Calculated properties

* Zn8Rh3Ca3 (Immm, No. 71): r2SCAN ε″ (interband, 0.5 eV) 115, ε″ (interband, 0.75 eV) 67, ε″ (interband, 1 eV) 39, ε″ (interband, 1.25 eV) 29, ε″ (interband, 1.5 eV) 25, ε″ (interband, 2 eV) 17
* AlGa2Ni4Zr (R-3m, No. 166): r2SCAN ε″ (interband, 3 eV) 9.0, ε″ (interband, 5 eV) 8.5
* AlZnAg2Mg (P3m1, No. 156): r2SCAN ε″ (interband, 0.5 eV) 10, ε″ (interband, 0.75 eV) 22, ε″ (interband, 1 eV) 13, ε″ (interband, 1.25 eV) 9.4, ε″ (interband, 1.5 eV) 5.9, ε″ (interband, 2 eV) 17
* PaIn2LiTe4 (P2/m, No. 10): r2SCAN+rVV10 ε″ (interband, 0.5 eV) 0.61, ε″ (interband, 0.75 eV) 1.8, ε″ (interband, 1 eV) 2.6, ε″ (interband, 1.25 eV) 6.5, ε″ (interband, 1.5 eV) 7.4, ε″ (interband, 2 eV) 11
* Zn5Co3 (Cmmm, No. 65): r2SCAN ε″ (interband, 0.5 eV) 48, ε″ (interband, 0.75 eV) 28, ε″ (interband, 1 eV) 17, ε″ (interband, 1.25 eV) 11, ε″ (interband, 1.5 eV) 9.8, ε″ (interband, 2 eV) 13
* CuPt4Sc5 (P4/mmm, No. 123): r2SCAN ε″ (interband, 0.5 eV) 93, ε″ (interband, 0.75 eV) 36, ε″ (interband, 1 eV) 17, ε″ (interband, 1.25 eV) 13, ε″ (interband, 1.5 eV) 7.8, ε″ (interband, 2 eV) 5.7
* molybdenum monophosphide (MoP) (I41md, No. 109): r2SCAN ε″ (interband, 3 eV) 17, ε″ (interband, 5 eV) 14
* Rb2TlTeS (P21/m): r2SCAN+rVV10 ε″ (interband, 0.5 eV) 0.80, ε″ (interband, 0.75 eV) 0.69, ε″ (interband, 1 eV) 0.00, ε″ (interband, 1.25 eV) 0.06, ε″ (interband, 1.5 eV) 0.60, ε″ (interband, 2 eV) 1.1
* ZnNi4Si (C2/m, No. 12): r2SCAN ε″ (interband, 3 eV) 7.9, ε″ (interband, 5 eV) 7.0
* Zn2NiHf (Cmcm, No. 63): r2SCAN ε″ (interband, 0.5 eV) 77, ε″ (interband, 0.75 eV) 53, ε″ (interband, 1 eV) 34, ε″ (interband, 1.25 eV) 28, ε″ (interband, 1.5 eV) 21, ε″ (interband, 2 eV) 13
* Hf2TiAlN (P4/mmm): r2SCAN ε″ (interband, 0.5 eV) 58, ε″ (interband, 0.75 eV) 46, ε″ (interband, 1 eV) 34, ε″ (interband, 1.25 eV) 23, ε″ (interband, 1.5 eV) 19, ε″ (interband, 2 eV) 17
* GaCuRh2Y4 (P4/mmm, No. 123): r2SCAN ε″ (interband, 0.5 eV) 74, ε″ (interband, 0.75 eV) 32, ε″ (interband, 1 eV) 19, ε″ (interband, 1.25 eV) 13, ε″ (interband, 1.5 eV) 8.4, ε″ (interband, 2 eV) 7.6